single F-for-O substitution in amorphous-phase InGaZnO4, O site, d(O–Ga) = 1.86, 1.90 Å, d(O–Zn) = 2.06 Å and d(O–In) = 2.29 Å in the defect-free cell by HISS (remark: a learned potential made the glass; not checked against measurements; one site in one model) -> ΔE for filling V_O with ½F2 (q = 0 → +1, E_F = E_CBM, negative if favorable) -4.72 eV, ΔE for filling V_O with ½F2 (q = +2 → +1, E_F = E_CBM, negative if favorable) -4.90 eV